According to PET-OMat-S+D3(BJ) (machine-learned potential), Te incorporated on the P sublattice (Te_P) (8-fold site) in Sr2HgP2 (space group Cmc21) (1-in-12 replacement) has a substitution energy of -0.61 eV.